Computed values

Na2SnCl5F in Cm / r²SCAN+D3(BJ)-ATM (remark: doubtful: the cell and its end members may not have kept one structure) / energy of mixing from Na2SnF6 and Na2SnCl6 in the P-31m structure 13.68 meV/atom